Computed values

compound	case	functional	remark	ΔEB(In 3d) with respect to the pristine-film In average [eV]
InGaZnO₄ with an amorphous structure	In atom (with a share of the trapped electrons; neighbours O at 2.07, 2.19, 2.37, 2.37 and 2.46 Å; nearest metal Zn at 2.71 Å; 2.0 Å from the defect) at an O vacancy (charge 0; the missing O was bonded to 1 In and 3 Zn; nearest metals Zn at 1.7 Å, Zn at 1.9 Å, In at 2.0 Å, Zn at 2.5 Å and Ga at 3.5 Å)	LAK ΔSCF on r2SCAN geometries	not checked against measurements; a learned potential made the glass; it may ionize in a larger cell	-0.77